Calculated properties

crystal  symmetry  method  remark  excess enthalpy over a mechanical mixture of Cm Sn$_{2}$BiSbSe$_{5}$ and Cm Sn$_{2}$BiSbS$_{5}$ [meV per atom]
Sn2BiSbSe4S  Cm  DFT-HSE06  doubtful: it includes the strain energy of another functional's geometry  14.23